Computed values

compound & symmetry & system & functional & result \\
\hline
MgCdGa2Al2O8 & Imm2 & -2% uniaxial strain along [100] & CHGNet 0.3.0 (machine-learned potential) & energy relative to the unstrained structure 1.946 meV per atom; uniaxial stress σ (positive in tension) -2.915 GPa \\
SiO2 & Pna21 & +3% biaxial strain in the (001) plane, other dimensions held & non-SCC DFTB (tight binding) & energy relative to the unstrained structure 4.473 meV per atom; mean in-plane stress σ$_{∥}$ (positive = tensile) 1.716 GPa \\
ordered Hf$_{0.75}$Zr$_{0.25}$O$_{2}$ & I-42m, #121 & ε_[001] = +2%, uniaxial & PET-MAD-S 1.6 (machine-learned potential) & energy relative to the unstrained structure 4.045 meV per atom; uniaxial stress σ (positive in tension) 5.552 GPa \\
ordered In$_{0.75}$Ga$_{0.25}$N & Pm, #6 & ε_[010] = +1.6%, uniaxial & DFT (PBEsol) & energy relative to the unstrained structure 1.792 meV per atom; uniaxial stress σ (positive in tension) 2.600 GPa \\
Ti$_{3}$SrBa$_{2}$O$_{9}$ & Pm, #6 & +2.4% (001) biaxial strain, out-of-plane dimension fixed & MACE-MPA-0+D3(BJ) (machine-learned potential) & energy relative to the unstrained structure 13.25 meV per atom; mean in-plane stress σ$_{∥}$ (positive = tensile) 6.377 GPa \\
MnFeTe2 & P-3m1 & -1% biaxial strain in the (0001) plane & MACE-MPA-0 (machine-learned potential) & energy relative to the unstrained structure 1.129 meV per atom; mean in-plane stress σ$_{∥}$ (positive = tensile) -0.864 GPa \\
lanthanum yttrium oxide & P3m1, #156 & ε_[11-20] = +1%, uniaxial & DFT (PBEsol) & energy relative to the unstrained structure 0.264 meV per atom; uniaxial stress σ (positive in tension) 0.646 GPa \\
Ba$_{2}$F$_{2}$ClI & P4mm, #99 & ε_[110] = -1%, uniaxial & DFT (LDA) & energy relative to the unstrained structure 0.495 meV per atom; uniaxial stress σ (positive in tension) -0.679 GPa \\
Zr$_{2}$LaNaO$_{6}$ & I-42m, #121 & under biaxial strain of -2% in the (001) plane & DFT (PBE) & energy relative to the unstrained structure 9.931 meV per atom; mean in-plane stress σ$_{∥}$ (positive = tensile) -5.794 GPa \\
AlCuRu$_{2}$ & Pmn2$_{1}$, #31 & +4.5% (001) biaxial strain, out-of-plane dimension fixed & PET-OMAD-S (machine-learned potential) & energy relative to the unstrained structure 70.54 meV per atom; mean in-plane stress σ$_{∥}$ (positive = tensile) 17.81 GPa \\
Co3NiSi8 & I4/mmm & +0.75% uniaxial strain along [110] & GFN1-xTB (tight binding) & energy relative to the unstrained structure 0.256 meV per atom; uniaxial stress σ (positive in tension) 0.804 GPa \\
ordered Mo$_{0.5}$W$_{0.5}$S$_{2}$ & - & freestanding sheet, isotropic in-plane strain of +3% & Stillinger-Weber (force field) & energy relative to the unstrained structure 21.12 meV per atom; mean in-plane 2D stress (positive = tensile) 3.719 N/m \\